Calculated properties

| Crystal | Space group | Functional | Result |
|---|---|---|---|
| tetragonal FeMn2B2 | P4/mbm | r²SCAN | formation energy -0.34 eV/atom |
| CsLiZn3O4 | Cm | r²SCAN | shear modulus 45 GPa; Young's modulus 116 GPa |
| tetragonal ZnSO4 | I-4 | r²SCAN | net magnetic moment 0.00 μB/atom |
| monoclinic CaSbS2I | C2/m | r²SCAN with spin-orbit coupling | inversion energy by r2SCAN (negative if inverted) 1.26 eV |